Calculated properties

Within LDA (VWN), a Fe2CoNi2(10-11) slab (R-3m) (slab thickness = 8.5 Å) is found to have a spin polarisation near the Fermi level of -60.25 % and a largest spin moment on one atom of 2.792 μB.
VSe5 (Cmcm) was studied in r²SCAN+D3(BJ), where its spin polarisation near the Fermi level equals 42.31 % and its largest spin moment on one atom equals 1.285 μB.
Within rVV10, Ta2WVS8 (P-6m2) is found to have a spin polarisation near the Fermi level of -12.87 % and a largest spin moment on one atom of 0.864 μB.
Within PBEsol, TiMoWO9 (P4mm) is found to have a spin polarisation near the Fermi level of -43.60 % and a largest spin moment on one atom of 0.589 μB.
Within PBEsol, the Mn_Mo defect (15-fold site) in Mo4Ni3 (Cmmm) (on 1 of 16 sublattice sites) is found to have a spin polarisation near the Fermi level of -3.00 %, a net spin moment of the cell of 3.159 μB and a largest spin moment on one atom of 2.889 μB.
a Rh3Co4(11-20) slab (R-3m) (slab thickness = 6.5 Å) was studied in GAM (remark: doubtful), where its spin polarisation near the Fermi level equals -64.78 %.
The Al_V^{0} defect in VCo9Al2 (P4/mmm) (calculated in a cell of 48 atoms) was studied in PBEsol (remark: doubtful: the cells may be in different spin or electronic states, so their differences needn't come from the stated change), where its spin polarisation near the Fermi level equals -49.61 %.
Within r²SCAN, substitutional vanadium on the Cr site in CaLa2CrO6 (R-3) (on 1 of 4 sublattice sites) is found to have a spin polarisation near the Fermi level of 97.25 %, a net spin moment of the cell of 7 μB and a largest spin moment on one atom of 2.031 μB.
Within r²SCAN, the V_S^{0} defect in NiAlS2 (I-42d) (calculated in a cell of 32 atoms) is found to have a spin polarisation near the Fermi level of -99.00 %, a net spin moment of the cell of 8 μB and a largest spin moment on one atom of 1.119 μB.
Within r²SCAN, the Cu_i^{0} defect in Fr2AgF6 (Fm-3m) (calculated in a cell of 36 atoms) is found to have a spin polarisation near the Fermi level of 96.69 %.
a Fe8Si(101) slab (I4/mmm) (slab thickness = 6.2 Å) was studied in r²SCAN, where its spin polarisation near the Fermi level equals -41.28 % and its largest spin moment on one atom equals 3.050 μB.
Within r²SCAN, YbCoNiSi2 (F222) (remark: 4f moments left out) is found to have a spin polarisation near the Fermi level of 14.38 % and a largest spin moment on one atom of 0.867 μB.
2H-silver nickelate (P63/mmc) was studied in r²SCAN+rVV10, where its spin polarisation near the Fermi level equals 99.53 %.
a Ru2CoAl3(101) slab (P4/mmm) (slab thickness = 8.4 Å) was studied in PBEsol, where its spin polarisation near the Fermi level equals -10.61 % and its largest spin moment on one atom equals 0.429 μB.
Within PBEsol, the Br_Se defect in FeTeSe (P2/m) (on 1 of 8 sublattice sites) (remark: doubtful: the smearing may have much effect on the result) is found to have a spin polarisation near the Fermi level of 0.78 %, a net spin moment of the cell of 0.602 μB and a largest spin moment on one atom of 0.207 μB.
The V_O^{0} defect (site 2 of 4) in monazite europium phosphate (calculated in a cell of 24 atoms) was studied in HSE06, where its spin polarisation near the Fermi level equals 100 % and its net spin moment of the cell equals 26 μB.
Within r²SCAN, the Zn_Au defect in CrPd9Au2 (P4/mmm) (on 1 of 4 sublattice sites) (remark: not the ground state; doubtful) is found to have a spin polarisation near the Fermi level of 19.61 % and a net spin moment of the cell of 6.941 μB.
A neutral Ag vacancy (site 1 of 2) in Ag2MnAlS4 (I-4) (32-atom cell) was studied in r²SCAN, where its spin polarisation near the Fermi level equals 90.39 %, its net spin moment of the cell equals 15 μB and its largest spin moment on one atom equals 4.044 μB.
Within PBEsol, the Al_Mn defect in L21 MnCo2Ge (on 1 of 8 sublattice sites) (remark: doubtful: the average over energy may be far from the value at the Fermi level itself, and can even change the other way) is found to have a spin polarisation near the Fermi level of 58.24 %.
Hf3CrAl2C2 (P3m1) was studied in r²SCAN, where its spin polarisation near the Fermi level equals 12.58 % and its largest spin moment on one atom equals 2.134 μB.
Within r²SCAN, the (110) surface of CoCu2Al2 (I4mm) (6.3 Å film) (remark: doubtful) is found to have a spin polarisation near the Fermi level of -11.91 %.
The V_Cr^{0} defect in W3Cr2N5 (P-6m2) (calculated in a cell of 40 atoms) was studied in rMS-RPBEl, where its spin polarisation near the Fermi level equals 17.08 %, its net spin moment of the cell equals 12.38 μB and its largest spin moment on one atom equals 2.543 μB.
NiAl2O4 (I41/amd) was studied in mBEEF, where its spin polarisation near the Fermi level equals -100 %.
Within r²SCAN, Rb2LiVCl6 (R-3m) is found to have a spin polarisation near the Fermi level of 100 % and a largest spin moment on one atom of 1.840 μB.
Within HSE06, a neutral O interstitial in Fr2CuF6 (Fm-3m) (36-atom cell) is found to have a spin polarisation near the Fermi level of 100 %, a net spin moment of the cell of 2 μB and a largest spin moment on one atom of 2.373 μB.
Within optPBE-vdW, a U2PN2(10-11) slab (P-3m1) (slab thickness = 5.8 Å) is found to have a spin polarisation near the Fermi level of 74.49 % and a largest spin moment on one atom of 1.716 μB.
a Fe7Ni3(100) slab (C2/m) (slab thickness = 6.3 Å) was studied in PBEsol (remark: doubtful), where its spin polarisation near the Fermi level equals -54.81 %.
Within HSE06, Zr2Co12P7 (P-6) (remark: doubtful: the average over energy may be far from the value at the Fermi level itself, and can even change the other way) is found to have a spin polarisation near the Fermi level of 56.39 %.
Zn substituting for Ga (site 1 of 2) in MnRu4FeGa2 (P4/mmm) (1 in 8) was studied in r²SCAN (remark: doubtful: the average over energy may be far from the value at the Fermi level itself, and can even change the other way), where its spin polarisation near the Fermi level equals 59.54 %.
an Ir2Co5(001) slab (C2/m) (slab thickness = 11.2 Å) was studied in PBEsol, where its spin polarisation near the Fermi level equals -10.29 % and its largest spin moment on one atom equals 1.682 μB.
Within PBEsol, the (11-20) surface of Fe4PtNi3 (R3m) (3.8 Å film) (remark: doubtful) is found to have a spin polarisation near the Fermi level of -58.70 %.
a Co8Cu(001) slab (I4/mmm) (slab thickness = 5.2 Å) was studied in PBEsol (remark: doubtful), where its spin polarisation near the Fermi level equals -77.72 %.